1. HfS2 (P42/nmc): SCAN calculated band gap 1.0 eV; vs measured: HfS2 (P-3m1): band gap = 1.96 eV